Formula  Symmetry  Theory  Bulk modulus [GPa]
LiRuZn2  Fm-3m  DFT (r2SCAN)  121